{"compound": "Ga4Al2N3P3", "space_group": "P3m1", "system": "V_P^0 defect (site 2 of 3), vs. pure elements, 36 atoms/cell", "method": "RPBE", "remark": "doubtful: it includes the strain energy of another functional's geometry", "E_f [eV]": 0.69}
{"compound": "In3As2Sb", "space_group": "P3m1", "system": "In_Sb^0 defect, vs. pure elements, 24 atoms/cell", "method": "PET-OMat-S (machine-learned potential)", "E_f [eV]": 1.12}
{"compound": "SiGe5N8", "space_group": "Pm", "system": "neutral Ge interstitial, 28-atom cell, from the pure elements", "method": "PBE", "remark": "doubtful: it includes the strain energy of another functional's geometry", "E_f [eV]": 4.70}
{"compound": "Ag2CdO4", "space_group": "I41/amd", "system": "neutral Ag vacancy, 28-atom cell, from the pure elements", "method": "PBE", "E_f [eV]": 3.80}
{"compound": "Cd6S5Se", "space_group": "P3m1", "system": "V_Cd^0 defect (site 6 of 6), vs. pure elements, 36 atoms/cell", "method": "PBE", "remark": "doubtful: it includes the strain energy of another functional's geometry", "E_f [eV]": 2.82}
{"compound": "Li4Cd2SiGeO8", "space_group": "Pm", "system": "V_Cd^0 defect (site 1 of 2), vs. pure elements, 32 atoms/cell", "method": "MACE-MPA-0+D3(BJ) (machine-learned potential)", "E_f [eV]": 5.16}
{"compound": "HfTaCr4N6", "space_group": "P3m1", "system": "Hf_Ta^0 defect, vs. pure elements, 48 atoms/cell", "method": "r2SCAN", "remark": "not the ground state; doubtful: it includes the strain energy of another functional's geometry", "E_f [eV]": -0.78}
{"compound": "IrSi", "space_group": "P213", "system": "neutral Ir vacancy, 32-atom cell, Ir-rich", "method": "PBE", "remark": "doubtful: it includes the strain energy of another functional's geometry", "E_f [eV]": 0.96}